Calculated properties

We ran PBE on YLuV2O8 in I-4 and found that its average volume per atom is 12 Å^3/atom.
When a (10-10)-oriented wurtzite MgS surface (13.9 Å thin film) is calculated with r²SCAN, the surface energy γ is 0.6 J m⁻².
We ran PBEsol on L11 NiCu in R-3m (remark: doubtful) and found that its D(E) averaged from about 0.4 eV below to about 0.4 eV above EF is 0.916 states/eV per atom.
We ran PBEsol on a (110)-oriented Fe2PtPd surface in Pmmm (6.5 Å thin film) and found that its work function φ is 5.0 eV.